Calculated properties

AlN(0001) after 1.0 HCl per nm² adsorb on a surface having three Al–NH2 and one Al–NH3 per four top-layer Al atoms, cell area 1.00 nm²; r²SCAN+rVV10 (remark: a rebuilt layer, which a real surface needn't reach; the polar slab has an unscreened field); highest occupied state of the slab's upper half relative to the vacuum level -5.71 eV; vacuum-referenced CBM projected on the upper half of the slab -1.31 eV
GaN (10-10) slab with every top Ga bonded to one OH and every top N to one H, after swapping 4.1 OH/nm² for Cl, cell area 0.99 nm²; r²SCAN+rVV10; highest occupied state of the slab's upper half relative to the vacuum level -7.41 eV; vacuum-referenced CBM projected on the upper half of the slab -4.51 eV
initially bare anatase TiO2(001), after replacing 3.1 O per nm² by 2 Br each, 1.28 nm² cell; r²SCAN+rVV10 (remark: a rebuilt layer, which a real surface needn't reach; the starting surface has a lower form); highest occupied state of the slab's upper half relative to the vacuum level -7.56 eV; vacuum-referenced CBM projected on the upper half of the slab -5.64 eV